Simulation summary

Task: estimate the r²SCAN+rVV10 result for C12H9BrN2O (space group P-1).
Answer: volume 10 Å³/atom

Q: What does r2SCAN give for YFeC2 (space group Amm2)?
A: The states at the Fermi level per eV per atom of its element (Y 4d) is 0.036, the states at the Fermi level per eV per atom of its element (Fe 3d) is 0.067 and the states at the Fermi level per eV per atom of its element (C 2p) is 0.017.

Q: What does r2SCAN give for CdSiAsP (space group I2_12_12_1)?
A: The electrons per atom (filled shells, Cd 4d) is 10, the band centre from the valence band top (filled shells, Cd 4d) is -8.40 eV, the electrons per atom (filled shells, Si 3p) is 2.4, the electrons per atom (filled shells, As 4s) is 1.6, the band centre from the valence band top (filled shells, As 4s) is -10.76 eV and the electrons per atom (filled shells, As 4p) is 4.0.

Q: What does r2SCAN give for Sc2ZrCu3 (space group Cmmm)?
A: The plasma frequency is 3.54 eV, the rms Fermi velocity is 3.29 ×10⁵ m/s, the resistivity times mean free path is 14.1 ×10⁻¹⁶ Ω m², the lowest plasma frequency is 3.25 eV, the highest plasma frequency is 4.03 eV and the resistivity times mean free path along best axis is 11.7 ×10⁻¹⁶ Ω m².

Q: What does r2SCAN give for CaLaMg2Au4 (space group R-3m)?
A: The colour CIELAB (L*) is 82, the colour CIELAB (a*) is 0.00, the colour CIELAB (b*) is 6 and the colour CIELAB (C*) is 6.

Q: What does r2SCAN give for TiCoRuZn (space group F-43m)?
A: The magnetic moment is 0.0 μB/atom.

Task: estimate the r2SCAN result for La2MnTiS6 (space group P2_1/c).
Answer: elastic constant (C46) 2.4 GPa

Q: What does r2SCAN give for ordered CuTe0.5S0.5 (space group R3m)?
A: The field gradient Vzz (Te) is -18.7 ×10²¹ V/m², the field gradient's asymmetry (Te) is 0.00, the field gradient Vzz (S) is -0.13 ×10²¹ V/m², the field gradient's asymmetry (S) is 0.00, the quadrupole coupling size (S) is 0.225 MHz and the highest NQR line (S) is 0.112 MHz.

Q: What does r²SCAN shifted to the HSE06 gap give for La3YV4O16 (space group C222)?
A: The refractive index at long wavelengths is 2.01, the electronic permittivity is 4.03, the refractive index at 589 nm is 2.06, the birefringence at long wavelengths is 0.164, the birefringence at 589 nm is 0.178 and the Abbe number is 28.

Q: What does r2SCAN give for ordered La2ZnIn0.5Al0.5 (space group R-3m)?
A: The electrons per atom (filled shells, In 5s) is 1.2, the band centre from the Fermi level (filled shells, In 5s) is -5.26 eV, the electrons per atom (filled shells, In 5p) is 2.3, the band centre from the Fermi level (filled shells, In 5p) is -1.22 eV, the electrons per atom (filled shells, Al 3p) is 2.2 and the band centre from the Fermi level (filled shells, Al 3p) is -1.21 eV.

Task: estimate the r2SCAN result for BaMg2RuGa (space group P4/mmm).
Answer: formation energy -0.2 eV/atom

Task: estimate the r²SCAN shifted to the HSE06 gap result for K4O(NO2)2 (space group Ccce).
Answer: refractive index at 589 nm (along a) 1.51, refractive index at 589 nm (along b) 1.45 and refractive index at 589 nm (along c) 1.48

Task: estimate the r2SCAN result for Ag2Sb2S5 (space group P-1).
Answer: distance to the next valence band 0.89 eV

Task: estimate the r²SCAN+rVV10 result for Tl2TcI4Cl2 (space group C2/m).
Answer: electron effective mass 1.20 m_e

Q: What does r²SCAN+rVV10 give for FrK3Te2 (space group Pmc21)?
A: The volume is 43 Å³/atom.

Task: estimate the r2SCAN result for La2Ag3ZnGa4 (space group P-4m2).
Answer: volume 21 Å³/atom

Task: estimate the r2SCAN result for YbPtAl (space group Pnma).
Answer: reflectance (450 nm) 53 %, reflectance (550 nm) 50 %, reflectance (633 nm) 60 % and reflectance (650 nm) 62 %

Q: What does r²SCAN+rVV10 give for C7H15F6N2O2P (space group P21)?
A: The mean Bader basin volume (C) is 7.3 Å³, the mean Bader basin volume (H) is 5.1 Å³, the mean Bader basin volume (P) is 2.1 Å³, the mean Bader basin volume (O) is 15.6 Å³, the mean Bader basin volume (N) is 12.5 Å³ and the mean Bader basin volume (F) is 14.3 Å³.

Q: What does r2SCAN give for hexagonal MnNiGe (space group P6_3/mmc) (remark: metallic, and in good metals electrons carry most of the heat)?
A: The bulk over shear modulus is 2.06, the longitudinal sound speed is 5.36 km/s, the transverse sound speed is 2.91 km/s, the mean sound speed is 3.24 km/s, the Debye temperature is 410 K and the minimum lattice thermal conductivity is 1.1 W/(m K).

Q: What does r2SCAN give for Y2NiAl2 (space group Immm)?
A: The field gradient Vzz (Al) is -1.45 ×10²¹ V/m², the field gradient's asymmetry (Al) is 0.81, the quadrupole coupling size (Al) is 5.14 MHz and the highest NQR line (Al) is 1.40 MHz.

Task: estimate the r2SCAN result for V3Cr3Sn2 (space group R32).
Answer: states at the Fermi level per eV per atom of its element (V 3d) 0.48, states at the Fermi level per eV per atom of its element (Cr 3d) 0.24, states at the Fermi level per eV per atom of its element (Sn 5s) 0.016 and states at the Fermi level per eV per atom of its element (Sn 5p) 0.11

Q: What does r2SCAN give for Ca13Y6F43 (space group R3)?
A: The mean Bader basin volume (Ca) is 11.5 Å³, the mean Bader basin volume (Y) is 12.2 Å³ and the mean Bader basin volume (F) is 13.2 Å³.

Task: estimate the r2SCAN result for CaRh2In3 (space group Cmcm).
Answer: reflectance (450 nm) 42 %, reflectance (550 nm) 48 %, reflectance (633 nm) 54 % and reflectance (650 nm) 54 %

Task: estimate the r2SCAN result for SrPtGeO6 (space group P-31c).
Answer: shear modulus 47.9 GPa, Young's modulus 125 GPa, Poisson ratio 0.31, density 6.15 g/cm³, hydrostatic bulk modulus 103 GPa and universal anisotropy index 1.0

Task: estimate the r2SCAN result for V2FePt (space group P4/mmm).
Answer: electrons per atom (filled shells, V 3d) 3.9, band centre from the Fermi level (filled shells, V 3d) -2.02 eV, electrons per atom (filled shells, Fe 3d) 6.7, band centre from the Fermi level (filled shells, Fe 3d) -2.82 eV, electrons per atom (filled shells, Pt 5d) 8.9 and band centre from the Fermi level (filled shells, Pt 5d) -4.43 eV

Task: estimate the r2SCAN result for NdNi2Sb2 (space group I4/mmm).
Answer: formation energy -0.6 eV/atom

Task: estimate the r2SCAN result for B2 PdZn (space group Pm-3m).
Answer: absorption of a small sphere in water (400 to 700 nm) 29 μm²/μm³ and absorption of a small sphere in water (700 to 1350 nm) 3.9 μm²/μm³

Q: What does r²SCAN+rVV10 give for C7H4BrN3O2 (space group P21/c)?
A: The electron effective mass is 3.10 m_e.

Q: What does r2SCAN give for La2NiRh3Ga4 (space group P-4m2)?
A: The mean Bader charge (La) is 1.59 e, the mean Bader charge (Ni) is -0.41 e, the mean Bader charge (Rh) is -1.10 e and the mean Bader charge (Ga) is 0.13 e.

Task: estimate the r2SCAN result for Hf3Zr4Ti (space group Pmm2).
Answer: site moments (Ti) 0.44 μB

Task: estimate the r2SCAN result for Hf3Al (space group P6_3/mmc).
Answer: mean Bader basin volume (Hf) 20.1 Å³ and mean Bader basin volume (Al) 20.7 Å³

Q: What does r²SCAN+rVV10 shifted to the HSE06 gap give for FrBi2Cl7 (space group Cmmm)?
A: The refractive index at long wavelengths is 2.10, the electronic permittivity is 4.41, the refractive index at 589 nm is 2.24, the birefringence at long wavelengths is 0.103, the birefringence at 589 nm is 0.216 and the Abbe number is 8.3.